rev-vdW-DF2 predicts that TaNbW2Te8 (P-6m2) has a theoretical energy band gap of 0.00 eV. LDA gives ordered WS₁.₂₅Se₀.₇₅ (P3m1) (-0.5% biaxial strain in the (0001) plane) a theoretical energy band gap of 0.72 eV. GW (G0W0 from PBE) predicts that RbPbI₂Br (P4/mmm) (at 2 GPa) has a theoretical energy band gap of 1.84 eV. GW (G0W0 from LDA) predicts that SrZrO₃ (P4mm) (at 5 GPa) has a theoretical energy band gap of 5.39 eV. PBEsol gives Mg2HfZrO6 (P4/mmm) a theoretical energy band gap of 0.78 eV. HSE06@PBE predicts that ordered HfS₁.₅Se₀.₅ (P3m1) has a theoretical energy band gap of 1.30 eV. PBE gives Sr₂SnTiO₆ (P4/mmm) (on the lattice of Sr2SnZrO6) a theoretical energy band gap of 1.44 eV. SCAN gives AlB₂N₃ (C2/m) a theoretical energy band gap of 3.47 eV.